DFT results

DFT-r2SCAN run on InAlGa₂Y₂N₆ (P1, No. 1), +1.6% (001) biaxial strain, out-of-plane dimension fixed finished: electron effective mass m* = 0.35 m_0
optB88-vdW run on SnTiSr₂O₆ (I4/m, No. 87), ε_biax = -4.5% in the (100) plane (remark: doubtful) finished: electron effective mass m* = 0.67 m_0
DFT-r2SCAN run on WHfO₅ (Pmn2₁, No. 31), uniaxial [001] strain of -1.5%, laterally clamped finished: electron effective mass m* = 0.81 m_0
DFT (LDA) run on SnTiPb₂O₆ (P4mm, No. 99) finished: electron effective mass m* = 0.46 m_0